Simulation summary

According to LDA, hexagonal Al1 La2 O6 Sc1 [P-6m2, no. 187] has an effective mass of electrons of 0.98 m_e.